DFT results

Within a collision-limit estimate on ωB97M-V//PBE0-D3(BJ) with Lindemann falloff, the gas-phase reaction AlClF2 → AlF2 + Cl (remark: not checked against measurements) is found to have a common logarithm of an upper bound to k in s⁻¹ at 300 °C, N₂ bath gas at 100 Pa of -31.0.
Within transition-state theory on ωB97M-V//PBE0-D3(BJ) with Lindemann falloff, the gas-phase reaction AlH2(iPr-amd) → AlH2(CH3) + CH3CH(CH3)NC(CH3)NCHCH3 (iPr-amd: N,N'-diisopropylacetamidinate) (remark: this method missed its lab check on main-group rates; the saddle lies below the separated products; a bond opens before this saddle, over an unknown barrier) is found to have a common logarithm of an upper bound to k in s⁻¹ at 300 °C, N₂ bath gas at 100 Pa of -8.0.
Within a collision-limit estimate on r²SCAN-D4//PBE0-D3(BJ) with Lindemann falloff, the gas-phase reaction AlH2Cp → AlHCp + H (remark: not checked against measurements) is found to have a common logarithm of an upper bound to k in s⁻¹ at 300 °C, N₂ bath gas at 100 Pa of -12.1.
the gas-phase reaction AlCl2F → AlCl2 + F was studied in a collision-limit estimate on CCSD(T)//PBE0-D3(BJ) with Lindemann falloff (remark: not checked against measurements), where its common logarithm of an upper bound to k in s⁻¹ at 300 °C, N₂ bath gas at 100 Pa equals -44.1.
the gas-phase reaction Hf(CH3O)(MeCp)2(CH3) → Hf(CH3O)(MeCp)2 + CH3 was studied in a collision-limit estimate on ωB97M-V//PBE0-D3(BJ) with Lindemann falloff (remark: not checked against measurements), where its common logarithm of an upper bound to k in s⁻¹ at 300 °C, N₂ bath gas at 100 Pa equals -6.8.
Within a collision-limit estimate on r²SCAN-D4//PBE0-D3(BJ) with Lindemann falloff, the gas-phase reaction SiI3OCH3 → SiI2OCH3 + I (remark: not checked against measurements) is found to have a common logarithm of an upper bound to k in s⁻¹ at 300 °C, N₂ bath gas at 100 Pa of -7.9.
the gas-phase reaction SiI3OCH(CH2N(CH3)2)(CH3) → SiI2OCH(CH2N(CH3)2)(CH3) + I was studied in a collision-limit estimate on ωB97M(2)//PBE0-D3(BJ) with Lindemann falloff (remark: not checked against measurements), where its common logarithm of an upper bound to k in s⁻¹ at 300 °C, N₂ bath gas at 100 Pa equals -6.5.
Within a collision-limit estimate on r²SCAN-D4//PBE0-D3(BJ) with Lindemann falloff, the gas-phase reaction Al(hfac)Cl2 → Al(CF3C(O)CHCO)Cl2 + CF3 (hfac: hexafluoroacetylacetonate) (remark: not checked against measurements) is found to have a common logarithm of an upper bound to k in s⁻¹ at 300 °C, N₂ bath gas at 100 Pa of -12.9.
Within a collision-limit estimate on CCSD(T)//PBE0-D3(BJ) with Lindemann falloff, the gas-phase reaction Al(N(CH3)2)2(acac) → Al(N(CH3)2)(acac) + N(CH3)2 (acac: acetylacetonate) (remark: not checked against measurements) is found to have a common logarithm of an upper bound to k in s⁻¹ at 300 °C, N₂ bath gas at 100 Pa of -13.2.
Within a collision-limit estimate on r²SCAN-D4//PBE0-D3(BJ) with Lindemann falloff, the gas-phase reaction CH3CH(CH3)NC(CH3)NC(CH3)CH3 → CH3C(CH3)NC(CH3)N + CH3CHCH3 (remark: not checked against measurements) is found to have a common logarithm of an upper bound to k in s⁻¹ at 300 °C, N₂ bath gas at 100 Pa of -5.0.
the gas-phase reaction Rh(CH2CHCHCH2)Cp → RhCp + CH2CHCHCH2 was studied in a collision-limit estimate on CCSD(T)//PBE0-D3(BJ) with Lindemann falloff (remark: not checked against measurements; the products need a change of spin), where its common logarithm of an upper bound to k in s⁻¹ at 300 °C, N₂ bath gas at 100 Pa equals -11.7.
the gas-phase reaction Rh(MeCp)(chd) → Rh(cyclo[CH2CHCHCHCHCH])(MeCp) + H (chd: 1,3-cyclohexadiene) was studied in a collision-limit estimate on CCSD(T)//PBE0-D3(BJ) with Lindemann falloff (remark: not checked against measurements), where its common logarithm of an upper bound to k in s⁻¹ at 300 °C, N₂ bath gas at 100 Pa equals -14.7.